Calculations on titanium-site tungsten (W_Ti) in AlCNbTi in P-3m1 (1 of 8 replaced) with r2SCAN (remark: doubtful) yield a ΔE_sub of 0.87 eV. With MACE-MPA-0 (machine-learned potential), we obtain for a neutral tungsten antisite on the niobium site (W_Nb) in NbSe4W in Pmmn (relative to the pure elements, supercell of 24 atoms) (remark: doubtful: it includes the strain energy of another functional's geometry) a defect formation enthalpy ΔHf of 0.99 eV.